{"compound": "tetragonal Cu1 In2 Sn1 Sr1", "space_group": "I4mm", "system": "same cell size and shape as SrAgIn2Sn", "method": "r2SCAN meta-GGA", "density of states within about 0.2 eV of the Fermi level [states/eV per atom]": 0.214, "Drude plasma energy (mean over directions) [eV]": 4.023, "Drude plasma energy (in the basal plane) [eV]": 4.655, "Drude plasma energy (along c) [eV]": 2.280, "resistivity times mean free path, ρλ (mean over directions) [10⁻¹⁶ Ω m²]": 29.45, "resistivity times mean free path, ρλ (in the basal plane) [10⁻¹⁶ Ω m²]": 22.33}